Computed values

Task: estimate the r2SCAN+U shifted to the HSE06 gap result for Fe2F5·2H2O (space group C2/c).
Answer: n (λ = 589 nm, E at 56° to c) 1.50, refractive index n along [010] at λ = 589 nm 1.53 and 589 nm refractive index along an indicatrix axis inclined at 22° to a 1.58

Task: estimate the r2SCAN result for tetragonal Pd$_4$MgSb$_2$ (space group P4/mmm).
Answer: real part of the relative permittivity at 633 nm -3.6 and imaginary permittivity ε″ at 633 nm 3.8

Task: estimate the r2SCAN result for YAl6Si18O2N30 (space group P1).
Answer: C$_{24}$ -2.1 GPa, C$_{25}$ 11.0 GPa, C$_{26}$ 1.1 GPa, C$_{34}$ 3.4 GPa, C$_{35}$ -0.2 GPa and C$_{36}$ 1.3 GPa

Q: What does r2SCAN+rVV10 give for monoclinic C$_6$H$_6$CuIN$_2$O (space group P2$_1$/c)?
A: The V$_{zz}$(Cu) is -5.17 ×10²¹ V/m², the asymmetry parameter of the electric field gradient at Cu is 0.40, the magnitude of the Cu quadrupole coupling constant is 27.5 MHz, the Cu NQR frequency ν$_{NQR}$ (highest line) is 14.1 MHz, the V$_{zz}$(O) is 20.6 ×10²¹ V/m² and the asymmetry parameter of the electric field gradient at O is 0.68.

Q: What does r2SCAN give for tetragonal AlGaV (space group I4/mmm)?
A: The real part of the relative permittivity at 633 nm is 7.9 and the imaginary permittivity ε″ at 633 nm is 20.

Q: What does r2SCAN give for cubic BiNi$_6$Y$_{12}$ (space group Im$\bar{3}$)?
A: The average nickel spin moment with its induced spin polarisation included is 0.22 μ_B.

Task: estimate the r2SCAN+U result for MgCrO(PO4) (space group C2/c).
Answer: magnetic moment 0.00 μ_B/atom

Task: estimate the r2SCAN result for tetragonal Cu$_2$CaO$_2$ (space group I4$_1$/amd).
Answer: average Bader charge of Ca 1.56 e, average Bader charge of Cu 0.51 e and average Bader charge of O -1.29 e

Q: What does r2SCAN give for monoclinic Mo$_3$WV$_3$ (space group P2$_1$/m)?
A: The calculated bandgap is 0.00 eV.

Q: What does r2SCAN give for the 119Sn Mössbauer parameters of tetragonal Sn$_4$Cu$_2$NbHf (space group P4mm)?
A: The average isomer shift relative to CaSnO$_3$ or SnO$_2$ is 1.77 mm/s.

Task: estimate the r2SCAN+rVV10 result for Sr6As3P (space group P21/c).
Answer: V$_{zz}$(P) 2.53 ×10²¹ V/m² and asymmetry parameter of the electric field gradient at P 0.61

Q: What does r2SCAN give for LiNpO2(PO4) (space group P-1)?
A: The electron effective mass along an axis tilted 16 degrees from [111] is 5.3 m_0 and the electron effective mass along an axis tilted 15 degrees from [01$\bar{1}$] is 12 m_0.